| crystal | case | functional | remark | result |
|---|---|---|---|---|
| HF-aided reaction of Si(NH2)2(OH)-NHSiH3 (SiN cluster model) with liquid water to break the Si-N bond | microsolvated by 3 extra waters, 1 mol/L etchant, associative route | ωB97M-V/SMD//B3LYP-D4 | this method missed its lab check | electronic energy of the third intermediate (an adduct) with respect to the isolated reactants -106.1 kJ mol⁻¹; electronic energy change from the isolated reactants to the fourth TS (cleavage of the silicon–nitrogen bond) -84.1 kJ mol⁻¹; electronic energy of the product complex relative to the isolated reactants -158.4 kJ mol⁻¹ |
| rupture of the Si–N linkage of Si(NH2)2F–NHSiH3 (a molecular model of silicon nitride) on reaction with the F⁻ ion in water | microsolvated by 4 extra waters, 1 mol/L etchant, associative route | ωB97M-V/SMD//B3LYP-D4 | this method missed its lab check | electronic energy of the third intermediate (an adduct) with respect to the isolated reactants -67.5 kJ mol⁻¹; relative electronic energy of the H-transfer transition state TS4 (separated reactants as zero) -36.5 kJ mol⁻¹; E(adduct INT4) − E(separated reactants) -50.1 kJ mol⁻¹; Eel(TS5, Si–N cleavage) − Eel(separated reactants) -36.6 kJ mol⁻¹; electronic energy of the product complex relative to the isolated reactants -103.9 kJ mol⁻¹ |
| the aqueous cleavage of the Si-O bond of SiF3-OSi(OH)3 (a cluster model of SiO2) by F⁻ with NH4⁺ | 3 further explicit waters, etchant at 1 mol/L, its parts already together, associative path | ωB97M-V/SMD//B3LYP-D4 | this method missed its lab check | electronic energy of the third intermediate (an adduct) with respect to the isolated reactants -80.5 kJ mol⁻¹; relative electronic energy of the H-transfer transition state TS4 (separated reactants as zero) -80.4 kJ mol⁻¹; E(adduct INT4) − E(separated reactants) -92.6 kJ mol⁻¹; Eel(TS5, Si–O cleavage) − Eel(separated reactants) -88.9 kJ mol⁻¹; electronic energy of the product complex relative to the isolated reactants -110.6 kJ mol⁻¹ |
| attack of HF(aq) that breaks the Si–N bond of SiF3-NH2 (a cluster representing silicon nitride) | microsolvated by 3 extra waters, 1 mol/L etchant, associative route | ωB97M-V/SMD//B3LYP-D4 | this method missed its lab check | electronic energy of the third intermediate (an adduct) with respect to the isolated reactants -154.8 kJ mol⁻¹; electronic energy of the fourth transition state relative to the separated reactants (Si-N breaks and 3 H transfers) -71.3 kJ/mol; electronic energy of the product complex relative to the isolated reactants -159.9 kJ mol⁻¹ |
| breaking of the Si-N bond by NH2O⁻(aq) in SiN_x modeled as the cluster SiF3-NHSiH3 | microsolvated by 3 extra waters, 1 mol/L etchant, associative route | ωB97M-V/SMD//B3LYP-D4 | this method missed its lab check | electronic energy of the third intermediate (an adduct) with respect to the isolated reactants -109.3 kJ mol⁻¹; relative electronic energy of the H-transfer transition state TS4 (separated reactants as zero) -106.5 kJ mol⁻¹; E(adduct INT4) − E(separated reactants) -130.6 kJ mol⁻¹; electronic energy of the fifth transition state relative to the separated reactants (H transfer) -117.1 kJ/mol; ΔE_elec of the adduct Int5 relative to infinitely separated reactants -168.2 kJ mol⁻¹; electronic energy of the product complex relative to the isolated reactants -162.9 kJ mol⁻¹ |
| aqueous cleavage of the Si-O bond of Si-OH at a corner of the cage Si4O6, whose other corners bear H (a cluster model of SiO2) by HF | microsolvated by 3 extra waters, 1 mol/L etchant, associative route | ωB97M-V/SMD//B3LYP-D4 | this method missed its lab check | electronic energy of the third intermediate (an adduct) with respect to the isolated reactants -57.5 kJ mol⁻¹; electronic energy of the fourth transition state relative to the separated reactants (Si-O breaks and H transfer) -24.6 kJ/mol |
| hydrolytic Si–N bond scission by H3O⁺ in aqueous acid for silicon oxynitride modeled as the Si(NHSiH3)(OSiH3)(OH)-NHSiH3 cluster | microsolvated by 3 extra waters, 1 mol/L etchant, associative route | ωB97M-V/SMD//B3LYP-D4 | this method missed its lab check | electronic energy of the third intermediate (an adduct) with respect to the isolated reactants -87.1 kJ mol⁻¹; electronic energy change from the isolated reactants to the fourth TS (cleavage of the silicon–nitrogen bond) -56.1 kJ mol⁻¹; electronic energy of the product complex relative to the isolated reactants -97.4 kJ mol⁻¹ |
| breaking of the Si-N bond of the SiN_x model cluster Si(NH2)2F-NHSiH3 by the HF/H3O⁺ pair in water | explicit solvation by 3 extra waters, 1 molar etchant in preassociated form, associative channel | ωB97M-V/SMD//B3LYP-D4 | this method missed its lab check | electronic energy of the third intermediate (an adduct) with respect to the isolated reactants -189.1 kJ mol⁻¹; electronic energy of the fourth transition state relative to the separated reactants (2 H transfers) -178.0 kJ/mol; E(adduct INT4) − E(separated reactants) -240.2 kJ mol⁻¹; Eel(TS5, Si–N cleavage) − Eel(separated reactants) -199.2 kJ mol⁻¹; electronic energy of the product complex relative to the isolated reactants -254.8 kJ mol⁻¹ |